Computed values

When a top Al atom (originally bonded to 3 O) carrying 3 Cl and 2 N2H4 (the surface has 3 H on its O atoms) on bare α-Al2O3(0001) (1.37 nm² cell) is calculated with r2SCAN+rVV10 (remark: a state may be metastable), the Bader net atomic charge (NAC) of Al is 2.50 e, the summed ligand Bader charge is -2.54 e, the Δz of the Al atom (positive outward) is 3.14 Å and the number of surface atoms still bonded to the Al atom is 0.